First-principles data

Crystal & System & Theory & Remark & Result \\
\hline
amorphous InGaZnO4 (a-InGaZnO4) & Ga atom (neighbours O at 1.84, 1.85, 1.87 and 1.93 Å; nearest metal Ga at 2.72 Å; 4.49 Å from the defect) at an O vacancy (charge +1; the missing O was bonded to 1 In and 2 Ga; nearest metals Ga at 2.2 Å, In at 2.3 Å, Ga at 2.9 Å, In at 2.9 Å and Zn at 3.6 Å) & r2SCAN meta-GGA & a learned potential made the glass; this form is never the stable one in HSE06 & atomic s spin population ρ_s in the PAW sphere 0.004 electrons; p-electron spin moment of the atom within its PAW sphere 0.004 electrons; d-orbital spin population in the atom's PAW sphere 0.001 electrons \\
rutile TiO2 with 2 La for Ti and 1 O vacancy in 8 formula units & lowest arrangement found, stress-free, space group P1, the ideal rutile cell's axes a ≤ b & DFT (PBEsol) & not checked against measurements; the rutile cell is probably only metastable; the rutile cell is partly reconstructed & a 5.105 Å; lattice constant b 5.124 Å; c lattice parameter 3.043 Å; volume per formula unit 38.57 Å³; largest deviation of α, β or γ from 90° 13.5 ° \\
reaction Al(N(CH3)2)2(EtCp)* → Al(N(CH3)2)(EtCp)* + N(CH3)2* on Al/Ni-terminated NiAl(110) & - & r2SCAN+rVV10//rev-vdW-DF2 & the same calculation in rev-vdW-DF2 missed its lab check & forward activation barrier from the adsorbed reactant 0.66 eV; E_a,app (from the gas-phase reactant) -2.09 eV \\
an isolated pair of neutral Ca and Lu atoms & lowest electronic state found, spin-unrestricted & scalar-relativistic r2SCAN & - & ⟨S^2⟩ at 0.3 Å separation 3.76; ⟨S^2⟩ at 0.35 Å separation 3.76; ⟨S^2⟩ at 0.4 Å separation 3.76; ⟨S^2⟩ at 0.45 Å separation 0.78; ⟨S^2⟩ at 0.5 Å separation 0.77; ⟨S^2⟩ at 0.6 Å separation 3.76 \\